We ran PET-MAD-S 1.6 (machine-learned potential) on BaNb2O6 in C2/m and found that its bulk modulus K is 84 GPa. We ran MACE-MPA-0 (machine-learned potential) on Mg4ZnSe5 in R-3m and found that its bulk modulus K is 63 GPa. We ran DFT (PBEsol) on In5P3Sb2 in Imm2 and found that its bulk modulus K is 55 GPa. When ScHfSn in P4/nmm is calculated with PET-OMat-S (machine-learned potential), the bulk modulus K is 77 GPa. We ran DFT (PBEsol) on Sr2FeO2F2 in I4/mmm and found that its bulk modulus K is 96 GPa. When AgCo4Sn in F-43m is calculated with MACE-MPA-0 (machine-learned potential), the bulk modulus K is 144 GPa. We ran DFT (PBEsol) on Hf3NbC2N2 in Cmmm and found that its bulk modulus K is 279 GPa. When Cs2K2Na3LiTe4 in Fmm2 is calculated with DFT (PBEsol), the bulk modulus K is 17 GPa. We ran DFT (PBEsol) on SrAuGa2Sn in Imm2 and found that its bulk modulus K is 63 GPa. When ZnAlAsSe in R3m is calculated with DFT (PBEsol), the bulk modulus K is 68 GPa. When NaMg2AlSe4 in I-42m is calculated with DFT (PBEsol), the bulk modulus K is 39 GPa. When LiYS2 in P-3m1 is calculated with DFT (PBEsol), the bulk modulus K is 48 GPa. We ran PET-OMAD-S (machine-learned potential) on SnPbTi2O6 in I4mm and found that its bulk modulus K is 70 GPa. We ran DFT (PBEsol) on HfZr3N4 in Pmmm and found that its bulk modulus K is 274 GPa. We ran MACE-MPA-0 (machine-learned potential) on La3NiAg2 in P4/mmm and found that its bulk modulus K is 49 GPa. When CaOBr in C2/m is calculated with PET-MAD-S 1.6 (machine-learned potential), the bulk modulus K is 22 GPa.